Nb2GaC (space group R-3m), neutral Nb vacancy, 28-atom cell, from the pure elements / r²SCAN / formation energy: 2.68 eV
monoclinic Ge3 O8 Pb1 (space group No. 3) / GGA-PBEsol / shear modulus (Hill average): 86.60 GPa / Young's modulus (Hill average): 227.3 GPa / highest zone-centre vibration of the computed cell: 738.2 cm⁻¹ / energy of mixing from PbO2 and GeO2 in the Pbcn structure: 52.92 meV/atom / Poisson's ratio (Hill average): 0.312 / longitudinal speed of sound in a polycrystal: 6.534 km/s
tetragonal Cd2 Mg2 Te5 Zn1 (space group No. 119) / GGA-PBEsol / elastic constant C13: 34.64 GPa / elastic constant C33: 53.09 GPa / elastic constant C44: 18.82 GPa / Poisson's ratio (Hill average): 0.344
Fe2Ni7 (space group P-31m) / r2SCAN+rVV10 / density of states within about 0.2 eV of the Fermi level: 0.834 states/eV per atom / spin polarisation near the Fermi level: -65.17 % / largest spin moment on one atom: 3.011 μB
rhombohedral Co1 Mn3 Si2 V2 (space group No. 160) / r²SCAN / lattice constant a: 3.958 Å / lattice constant c: 19.38 Å
CuCNS (space group P63mc), I substituting for S, 1 in 8 / OFR2 / net spin moment of the cell: 1 μB / largest spin moment on one atom: 0.355 μB
orthorhombic Cu3 Se2 Ta1 Te2 (space group No. 35), Cu-site Ag (site 2 of 2), site fraction 1/12 / r²SCAN / substitution energy: 0.20 eV
(010) monoclinic C1 Ge2 La2 Mn2 surface (space group No. 12), film 8.2 angstroms in thickness / MACE-MPA-0 (machine-learned potential) / surface energy: 1.26 J/m2
ZnGeO3 (space group Pnma), Ag substituting for Zn, 1 in 8 / GW (G0W0 from r2SCAN) / theoretical gap between filled and empty levels: 2.139 eV
Au2 Cu1, (001)-oriented film, thickness t ≈ 11 Å / DFT-LDA / work function: 5.40 eV
orthorhombic Al4 C1 O4 (space group No. 36), Al-site Pt (site 1 of 3), site fraction 1/24 / DFT-LDA / net spin moment of the cell: 1 μB / largest spin moment on one atom: 0.343 μB
(100) tetragonal As1 La1 Ni1 Rh1 Sn1 surface (space group No. 129), film 6.4 angstroms in thickness / vdW-DF-cx / density of states within about 0.2 eV of the Fermi level: 0.911 states/eV per atom
In2 Ir1 Sr1, (001)-oriented film, t ≈ 8 Å, outermost In atoms replaced with Al / DFT-LDA (remark: doubtful) / work function: 3.67 eV
(110) tetragonal Al2 Si1 Te1 surface (space group No. 122), film 10.5 angstroms in thickness / mBEEF (remark: doubtful: it includes the strain energy of another functional's geometry) / surface energy: 0.74 J/m2
(010) triclinic Ba1 Cu2 Sb2 Se6 surface (space group No. 2), film 13.6 angstroms in thickness / PET-OMat-S (machine-learned potential) / surface energy: 0.07 J/m2
Se1 Te3 W2, neutral Te on the Se site in a sheet, supercell size: 36 atoms / DFT-LDA / density of states within about 0.4 eV of the Fermi level: 0.237 states/eV per atom